Calculated properties

Calculations on the reaction HfCp(OMe)3 → C8H13HfO3* + H* (by C-H scission, with the H going to the surface's N; HfCp(OMe)3 = (cyclopentadienyl)trimethoxohafnium) on bare TaN(100) (cubic, distorted) (1.54 nm² cell) with r2SCAN+rVV10 (remark: this method missed its lab check on barriers; a structure isn't fully relaxed; the ideal slab's distortion is peculiar to this cell) yield a TS energy relative to separated reactants of -3.29 eV.

Calculations on the reaction O-H* + Hf(NEtMe)4 → O-Hf(NEtMe)3* + HNEtMe (Hf(NEtMe)4 = tetrakis(ethylmethylamido)hafnium) on OH-covered m-HfO2(-111) (terminal hydroxyls: 2.3 nm⁻², bridging hydroxyls: 2.3 nm⁻²) (1.31 nm² cell) with ωB97M-V//r2SCAN+rVV10 (remark: r2SCAN+rVV10 missed its lab check on barriers) yield a reaction barrier from the adsorbed state of 0.24 eV and a TS energy relative to separated reactants of -2.53 eV.

With optB88-vdW//r2SCAN+rVV10, we obtain for tris(tert-butoxy)(hydroxy)silane adsorbed on a full inhibitor layer of aniline (bound by aniline → C6H6N* + ½ H2; 2.7 per nm²) on clean tungsten (110) surface (1.48 nm² cell) (remark: not checked against measurements) a ΔE_ads for the molecularly adsorbed state (negative = stable) of -1.31 eV.

With rev-vdW-DF2//r2SCAN+rVV10, we obtain for the reaction MeSO3H → CH3O3S* + H* (by C-H scission; MeSO3H = methanesulfonic acid) on clean ruthenium (0001) surface (1.01 nm² cell) (remark: r2SCAN+rVV10 missed its lab check on barriers) a TS energy relative to separated reactants of -0.23 eV.

With r2SCAN+rVV10, we obtain for the reaction O-H* + AlH3(NMe3) → O-AlH2(NMe3)* + H2 (AlH3(NMe3) = trihydrido(trimethylamine)aluminium) on amorphous SiO2 with 4.1 OH per nm² (1.45 nm² cell) (remark: one patch of a glass that a learned potential made; the slab has a lower form) a H-H separation at the saddle point (bond formed in the reaction) of 1.06 angstrom, an Al–O separation at the saddle point for the bond that forms of 2.05 angstrom, an O–H separation at the saddle point for the bond that breaks of 1.19 angstrom, an Al–H separation at the saddle point for the bond that breaks of 1.77 angstrom, a lower limit of the transition-state imaginary frequency of 896 cm⁻¹ and a ZPE(TS) − ZPE(separated reactants) of -0.01 eV.

Calculations on the reaction Hf(NMe2)4 → HfC6H18N3* + C2H6N* (Hf(NMe2)4 = tetrakis(dimethylamido)hafnium) at a full inhibitor layer of aniline (bound by aniline → C6H6N* + ½ H2; 3.9 per nm²) on (110)-oriented Mo with a (2×1) superstructure of O in threefold hollows (one O per two surface Mo atoms) (1.82 nm² cell) with rev-vdW-DF2//r2SCAN+rVV10 (remark: not checked against measurements; from a constrained structure, not a true saddle; the inhibitors move aside, over an unknown barrier) yield a TS energy relative to separated reactants of 3.93 eV and a reaction barrier from the adsorbed state of 4.59 eV.

With r2SCAN+rVV10, we obtain for the reaction O-H* + Hf(OtBu)4 → O-Hf(OtBu)3* + tBuOH (Hf(OtBu)4 = tetrakis(tert-butoxo)hafnium) on (0001)-oriented 4H-SiC whose topmost Si atoms each carry one OH (1.80 nm² cell) (remark: not checked against measurements; on the hexagonally stacked one of this polytype's two terraces) a ΔE, separated reactants → separated products of -1.53 eV.

Calculations on the reaction Ru(EtCp)2 → C14H17Ru* + H* (by C-H scission; Ru(EtCp)2 = bis(ethylcyclopentadienyl)ruthenium) on clean copper (110) surface (1.08 nm² cell) with RPBE//r2SCAN+rVV10 (remark: r2SCAN+rVV10 missed its lab check on barriers; crowded by its periodic images) yield a reaction barrier from the adsorbed state of 1.51 eV.

Calculations on the reaction [C4H9S]* + CCTBA → [C4H9S]Co2(CO)5(C6H10)* + CO (CCTBA = dicobalt hexacarbonyl tert-butylacetylene) at a full inhibitor layer of butanethiol (bound by BuSH → C4H9S* + ½ H2; 5.6 per nm²), less one molecule per cell, on TiN (100), bare (1.78 nm² cell, gas at 10 Pa) with transition-state theory on r2SCAN+rVV10 (remark: not checked against measurements; a structure isn't fully relaxed; from a constrained structure, not a true saddle; its electronic state is in doubt; the reference layer relaxed to a lower form; with estimated vibrations) yield a k_B T² d ln k/dT for the reaction from the adsorbed state at 250 °C of 4.58 eV, a log10 of the prefactor of the reaction from the adsorbed state in s⁻¹ at 250 °C of 12.9 and a log k (base 10, k in s⁻¹) for the surface reaction from the adsorbed state at 250 °C of -31.2.

Calculations on the reaction O-H* + Ru(EtCp)2 → O-Ru(EtCp)* + EtCpH (Ru(EtCp)2 = bis(ethylcyclopentadienyl)ruthenium) at a full inhibitor layer of aniline (bound by aniline + OH* → C6H6N* + H2O; 4.3 per nm²), less one molecule per cell, on a-InGaZnO4 with a surface OH coverage of 6.9 per nm² (1.16 nm² cell, gas at 10 Pa) with transition-state theory on r2SCAN+rVV10 (remark: not checked against measurements; a spectator ligand has slipped on or left its metal; an upper limit; from a constrained structure, not a true saddle; one patch of a glass that a learned potential made; the slab has a lower form; with estimated vibrations) yield a log10 of the rate constant of the reverse reaction in s⁻¹ at 250 °C of 10.9 and a log10 of the reaction probability at 250 °C of -31.4.

Calculations on MoO2Br2 adsorbed on disordered RuO2 on Ru(0001) with an OH density of 3.8 nm⁻² (ruthenium native-oxide model) (1.57 nm² cell) with transition-state theory on optB88-vdW//r2SCAN+rVV10 (remark: not checked against measurements; includes a change of the surface's moments; its electronic state is in doubt; one patch of a glass that a learned potential made; the adsorbed molecule has a nearly broken bond) yield a molecular desorption activation energy from the local Arrhenius slope at 250 °C of 1.87 eV, a log10 of the rate constant for non-dissociative desorption in s⁻¹ at 150 °C of -3.6, a log10 of the rate constant for non-dissociative desorption in s⁻¹ at 250 °C of 0.7, a log10 of the rate constant for non-dissociative desorption in s⁻¹ at 350 °C of 3.6 and a log10 of the rate constant for non-dissociative desorption in s⁻¹ at 450 °C of 5.6.

With rev-vdW-DF2//r2SCAN+rVV10, we obtain for tricarbonyl(trimethylenemethane)ruthenium adsorbed on a full inhibitor layer of ethanol (bound by EtOH + OH* → C2H5O* + H2O; 5.7 per nm²), less one molecule per cell, on OH-covered wurtzite CoO(0001) (5.7 bridging OH/nm²) as a model for the native oxide on Co (1.40 nm² cell) (remark: not checked against measurements; this method nearly closes the oxide's gap) a ΔE_ads for the molecularly adsorbed state (negative = stable) of -0.29 eV.

Calculations on (1-ethyl-1,4-cyclohexadiene)(ethylbenzene)ruthenium adsorbed on amorphous Al2O3 with 7.2 F per nm² (1.11 nm² cell) with transition-state theory on optB88-vdW//r2SCAN+rVV10 (remark: not checked against measurements; one patch of a glass that a learned potential made; the slab has a lower form) yield a molecular desorption activation energy from the local Arrhenius slope at 250 °C of 1.53 eV, a log10 of the rate constant for non-dissociative desorption in s⁻¹ at 150 °C of 0.7, a log10 of the rate constant for non-dissociative desorption in s⁻¹ at 250 °C of 4.2, a log10 of the rate constant for non-dissociative desorption in s⁻¹ at 350 °C of 6.6 and a log10 of the rate constant for non-dissociative desorption in s⁻¹ at 450 °C of 8.3.

With ωB97M-V//r2SCAN+rVV10, we obtain for the reaction O-H* + Hf(NEtMe)4 → O-Hf(NEtMe)3* + HNEtMe (Hf(NEtMe)4 = tetrakis(ethylmethylamido)hafnium) on OH- and H-passivated Si(100)-(2×1) with one of each on every dimer and the OH groups lined up on a single side of the row (1.18 nm² cell) (remark: not checked against measurements) an E(adsorbed products) − E(separated reactants) of -2.73 eV, a ΔE, separated reactants → separated products of -1.71 eV and an energy cost of desorbing the volatile by-product of 1.02 eV.